DFT results

Crystal & Space group & System & Method & Remark & Result \\
\hline
O vacancy with added H near the interface of amorphous HfO2 on monolayer WSe2 & - & 2.0 Å into the a-HfO₂ from interface 1 & HSE06+D3(BJ) & one site in one model; the passivant doesn't stay bonded at the defect & net magnetic moment (spin only) in charge state +3 0.00 μB; shortest bond length of the H atom, to O, charge state +3 0.964 angstrom; IAO charge of the H atom, charge state +3 0.39 e \\
PdBe₁₂ intermetallic & I4/mmm, no. 139 & r2SCAN-optimized geometry & r2SCAN + Boltzmann transport with a constant mean free path & this method missed its lab check; a component's sign depends on the scattering that is assumed; the bands' parts of the mean Hall coefficient nearly cancel, so unequal scattering could change even its sign & weak-field ordinary Hall coefficient at 295 K with the magnetic field along the a axis 4.09 ×10⁻¹⁰ m³/C; R_H (ordinary, B → 0, B ∥ c, T = 295 K, negative if electron-like) -0.179 ×10⁻¹⁰ m³/C; direction-averaged ordinary low-field Hall coefficient R_H at 295 K (negative for electrons) 2.67 ×10⁻¹⁰ m³/C \\
adsorbate-free Co (0001) facet & - & surface Co atom (bonded to H and 9 Co, and to Si of the adsorbate; 0.1 Å above the adsorbate-free surface's top heavy atom; one of 2 alike) beside reacted SiH2Cl2 (split into Cl2Si (on Co) and 2 × H (on Co)), areal coverage of 1.19 per square nanometer & r2SCAN on r2SCAN+rVV10 geometries & other products may be lower & Bader atomic charge q(Co) in the electronic ground state -0.20 e; q_Bader(Co) with the core hole (hole charge included) -0.22 e; site-resolved Co spin moment in the electronic ground state 1.33 μB; Co local magnetic moment (spin part, with core hole) 0.22 μB \\
gaseous AlCl(OtBu)⁻ & - & singlet, anion of: (tert-butoxo)chloroaluminium & ωB97X-D3(BJ) & - & Hirshfeld atomic charge of Al -0.11 e; Hirshfeld atomic charge of Cl -0.43 e; sum of Hirshfeld atomic charges over the tert-butoxido ligand -0.46 e \\
the gas-phase dissociation SnMe3(O2CH) → SnMe3 + O2CH & - & - & PBE0-D3(BJ)//ωB97X-D3(BJ) & not checked against measurements & bond dissociation energy D_0 4.07 eV \\
BCl₃(ads) on Mo(111) & - & - & RPBE//rev-vdW-DF2 & the same calculation in rev-vdW-DF2 missed its lab check on binding energies & harmonic Gibbs free energy of adsorption at 10 Pa and 200 °C -0.34 eV; harmonic Gibbs free energy of adsorption at 10 Pa and 300 °C -0.09 eV; harmonic Gibbs free energy of adsorption at 10 Pa and 400 °C 0.14 eV \\
amorphous In-Ga-Zn-O (In:Ga:Zn = 2:1:1) & - & O atom (bonded to 1 In and 2 Ga; 2.73 Å from the defect) at interstitial H (charge +1; as a hydroxyl; nearest metals In at 2.6 Å, Ga at 2.6 Å, In at 2.6 Å, Ga at 2.6 Å and In at 2.9 Å) & DFT (r2SCAN) & not checked against measurements; a learned potential made the glass; includes a lasting rearrangement of the glass; without the cell's charged background, about 0.2 eV higher per unit of positive charge; with the core hole its sign may differ & initial-state O 1s core-level shift (CLS) from the mean O binding energy in the defect-free film -0.13 eV; initial-state O 1s core-level shift (CLS) from the same atom's binding energy in the pristine structure -0.02 eV \\
C5H6(a) → C5H5(a) + H(a) on CoAl(110) (Al/Co-terminated) & - & - & rev-vdW-DF2 & this method missed its lab check & activation barrier relative to the adsorbed reactant 0.81 eV; transition-state energy referenced to the vapour-phase reactant -1.19 eV \\
amorphous InGaZnO4 of low density (4.75 g/cm³) & - & In atom (bonded to 5 O; 3.96 Å from the defect) at interstitial H (charge -1; as a hydroxyl; nearest metals In at 2.5 Å, Zn at 2.6 Å, In at 2.8 Å, Zn at 2.8 Å and Zn at 2.8 Å) & DFT (r2SCAN) & not checked against measurements; a learned potential made the glass; metals trap two of the electrons, and in HSE06 such forms are almost never as stable as charge +1; includes a lasting rearrangement of the glass; without the cell's charged background, about 0.2 eV higher per unit of positive charge; with the core hole its sign may differ & initial-state In 1s core-level shift (CLS) from the mean In binding energy in the defect-free film -0.36 eV; initial-state In 1s core-level shift (CLS) from the same atom's binding energy in the pristine structure -0.20 eV \\
Si adatom on MnP-structured NiSi(010) with mixed Ni–Si termination & - & surface reconstruction not considered & DFT (PBEsol) & not checked against measurements; its lowest form is Si on Ni's site plus Ni adatom; this ideal face wouldn't be stable in equilibrium & effective formation energy E_f,eff at T = 300 °C, referenced to the stoichiometric bulk -0.19 eV \\
dissociation of adsorbed SiClF into SiF* and Cl* on Si-terminated Mo₅Si₃(110) & - & - & r2SCAN+rVV10//rev-vdW-DF2 & the same calculation in rev-vdW-DF2 missed its lab check & activation barrier relative to the adsorbed reactant 0.94 eV \\
t-phase ZrO₂ (P42/nmc) with 3.12% Mg (cation-site basis) and 1.56% compensating O vacancies (O-site basis) & - & fully relaxed, single Zr₃₁MgO₆₃ SQS & DFT (LDA) & not checked against measurements & shortest pseudocubic lattice parameter 5.029 angstrom; pseudocubic lattice parameter b_pc, with a_pc ≤ b_pc ≤ c_pc 5.029 angstrom; longest pseudocubic lattice parameter 5.097 angstrom \\
electron-induced cleavage of a free CrO(OH) molecule into neutral CrO, the OH⁺ fragment ion and 2 outgoing electrons & - & - & PBE0-D3(BJ)//ωB97X-D3(BJ) & not checked against measurements & thermodynamic threshold (T = 0 K) 17.34 eV \\
gas-phase dissociation BiMe2⁺ → BiMe + CH3⁺ & - & - & ωB97M-V//ωB97X-D3(BJ) & not checked against measurements & dissociation energy at 0 K 4.41 eV \\
amorphous In-Ga-Zn-O (In:Ga:Zn = 5:1:3) & - & O atom (bonded to 3 In and 1 Ga at 1.85 to 2.40 Å), defect-free quenched configuration #1 & HSE06 on r2SCAN geometries & such values missed their lab check; a learned potential made the glass & nuclear quadrupole coupling constant C_Q of ¹⁷O 2.68 MHz \\
Pd on Pt's site beside a vacancy of Se in free-standing monolayer 1T-PtSe2 & - & - & rev-vdW-DF2 & not checked against measurements & formation energy when neutral (from fcc Pd, fcc Pt and solid Se) 1.98 eV \\
surface Si vacancy on Si/Ta-terminated Ta₂Si(110) (CuAl₂ structure) & - & most stable bulk-truncated termination & RPBE & the same calculation in r2SCAN missed its lab check on pure metals' adatoms; its lowest form is Ta vacancy plus Ta on Si's site; this ideal face wouldn't be stable in equilibrium & migration barrier along [001] 0.78 eV; E_f + E_m, diffusion ∥ [001], stoichiometric, 300 °C 2.11 eV; saddle-point energy for migration along [001] relative to the path's lowest metastable state 0.67 eV; migration barrier across [001] 1.87 eV; E_a of diffusion ⊥ [001], formation energy included, stoichiometric crystal at 300 °C 3.20 eV; ΔE_mig (⊥ [001], relative to lowest metastable state on path) 1.76 eV \\
decomposition of surface-bound HCHO to surface-bound HCO and H on Ir(111) with 3.9 coadsorbed CH per nm² & - & A = 1.03 nm² & rev-vdW-DF2 & the saddle is mainly another motion than the bond's breaking & C–H distance in the transition state, breaking bond 1.16 angstrom; ν‡ (magnitude of the imaginary frequency, fixed slab) 124 cm⁻¹; total net Bader charge of the adsorbed species in the TS geometry -0.42 e; ZPE correction to E_a,fwd -0.06 eV \\
Si & - & pair made of interstitial H and substitutional Se (Hᵢ–Se_Si), charge +1, atom: Se with 4 Si at 2.44 to 3.15 Å, part of the defect & HSE06 ΔSCF on r2SCAN geometries & such values missed their lab check, which had only other elements; one k-point can split like atoms by about 0.3 eV; less sure, as charge may have moved towards the hole & Se 3d BE shift referenced to the selenium-on-silicon defect with charge 0 0.58 eV \\
the gas-phase protolysis Cu(hfac)(vtms) + HCl → Cu(vtms)Cl + Hhfac & - & Hhfac: hexafluoroacetylacetone (enol), hfac: hexafluoroacetylacetonate, vtms: vinyltrimethylsilane, SiC5H12 & ωB97X-D3(BJ) & - & change in entropy from reactants to products at 298 K and 1 bar 51.0 J/(mol K); zero-point vibrational energy contribution to the heat of reaction 12.6 kJ mol⁻¹ \\
amorphous In-Ga-Zn-O (In:Ga:Zn = 1:3:2) & - & Ga atom (neighbours O at 1.81, 1.85 and 1.85 Å; H at 1.64 Å; nearest metal Ga at 3.06 Å; 1.64 Å from the defect) at an O vacancy holding two H (charge 0; as two H on metals; the missing O was bonded to 2 Ga and 1 Zn; nearest metals Ga at 1.7 Å, Zn at 2.0 Å, Ga at 2.0 Å, Ga at 3.1 Å and In at 3.4 Å) & r2SCAN ΔSCF & not checked against measurements; a learned potential made the glass & Ga 2p core-level shift (CLS) from the mean Ga binding energy in the pristine film 0.00 eV \\
isolated neutral Ge–Mo atom pair & - & lowest state identified, spin-unrestricted SCF & scalar-relativistic r2SCAN & - & mean-square total spin ⟨S²⟩ at a distance of 2.2 Å 6.60 \\
gaseous [GeI2]2 & - & - & PBE0-D3(BJ) & - & min. d(Ge-I) (central atom–ligand) 2.580 angstrom; longest Ge–I distance from central atom to ligand 2.807 angstrom; central Ge atomic charge from intrinsic atomic orbitals 0.23 e; q(Ge) of the central atom from Bader analysis 0.77 e; d(M···M), M = central atom 3.548 angstrom \\
tetragonal (P42/nmc) ZrO2 with Sr on 3.12% of the cation sites and compensating vacancies on 1.56% of the O sites & - & stress-free, one quasi-random Zr31SrO63 cell & r2SCAN+rVV10 & not checked against measurements & shortest pseudocubic lattice parameter 5.100 angstrom; pseudocubic lattice parameter b_pc, with a_pc ≤ b_pc ≤ c_pc 5.100 angstrom; longest pseudocubic lattice parameter 5.200 angstrom \\